{"compound": "Cd₅Ag", "space_group": "P4/mmm", "method": "r²SCAN", "electronic density of states near the Fermi level (within about 0.2 eV) [states/eV per atom]": 0.371, "ħω_p (directional average) [eV]": 9.507, "intraband plasma energy for polarisation parallel to the basal plane [eV]": 9.618, "c-axis Drude plasma frequency [eV]": 9.280, "bulk resistivity × MFP, directional mean [10⁻¹⁶ Ω m²]": 8.077, "(ρλ)_ab [10⁻¹⁶ Ω m²]": 7.870}
{"compound": "Pt₃B₂", "space_group": "R3̄c", "method": "r²SCAN", "electronic density of states near the Fermi level (within about 0.2 eV) [states/eV per atom]": 0.134}
{"compound": "HfTaNbC3", "space_group": "P3m1", "system": "+1.2% biaxial strain in the (11-20) plane", "method": "TPSS", "electronic density of states near the Fermi level (within about 0.2 eV) [states/eV per atom]": 0.292}
{"compound": "YTiHfIr₂", "space_group": "I4̄m2", "method": "r²SCAN+D3(BJ)-ATM", "electronic density of states near the Fermi level (within about 0.2 eV) [states/eV per atom]": 0.867}
{"compound": "ZrTiNSe", "space_group": "R3m", "system": "on the lattice of ZrTiCSe", "method": "LDA", "electronic density of states near the Fermi level (within about 0.2 eV) [states/eV per atom]": 0.562, "average vF [10⁵ m/s]": 3.999}
{"compound": "YAu₂Si₂", "space_group": "I4/mmm", "method": "MS2", "electronic density of states near the Fermi level (within about 0.2 eV) [states/eV per atom]": 0.227}
{"compound": "Pt₃Cd₂Cu", "space_group": "P3̄m1", "method": "r²SCAN", "electronic density of states near the Fermi level (within about 0.2 eV) [states/eV per atom]": 0.512}
{"compound": "TaTi₂AlB", "space_group": "P4/mmm", "method": "MS-B86bl", "electronic density of states near the Fermi level (within about 0.2 eV) [states/eV per atom]": 0.560}
{"compound": "BaRhAl₂", "space_group": "R3̄m", "method": "r²SCAN", "electronic density of states near the Fermi level (within about 0.2 eV) [states/eV per atom]": 0.669, "average vF [10⁵ m/s]": 5.146, "ħω_p (directional average) [eV]": 4.879, "bulk resistivity × MFP, directional mean [10⁻¹⁶ Ω m²]": 13.35, "(ρλ)_ab [10⁻¹⁶ Ω m²]": 9.709, "ρ0λ along c [10⁻¹⁶ Ω m²]": 53.51}
{"compound": "Pd₂AuZn₃", "space_group": "P4/mmm", "method": "LDA", "electronic density of states near the Fermi level (within about 0.2 eV) [states/eV per atom]": 0.259}
{"compound": "TiReS₃Se", "space_group": "P3m1", "method": "r²SCAN+D3(BJ)+SOC", "electronic density of states near the Fermi level (within about 0.2 eV) [states/eV per atom]": 0.526, "maximum site-projected spin moment [μ_B]": 0.497, "largest magnitude of the atomic orbital moment μL [μ_B]": 0.139}
{"compound": "YZr₂N₃", "space_group": "I4/mmm", "method": "AM05", "electronic density of states near the Fermi level (within about 0.2 eV) [states/eV per atom]": 0.265}
{"compound": "half-Heusler MgCuSb", "method": "HSE06", "electronic density of states near the Fermi level (within about 0.2 eV) [states/eV per atom]": 0.087}
{"compound": "PdZn3", "space_group": "Cmcm", "method": "AM05", "electronic density of states near the Fermi level (within about 0.2 eV) [states/eV per atom]": 0.317}
{"compound": "NbRu₂Ga", "space_group": "Fm3̄m", "system": "on the lattice of VRu2Ga", "method": "TM", "electronic density of states near the Fermi level (within about 0.2 eV) [states/eV per atom]": 0.068}
{"compound": "In₂GaAsBi₂", "space_group": "Cm", "method": "SCAN", "electronic density of states near the Fermi level (within about 0.2 eV) [states/eV per atom]": 0.383}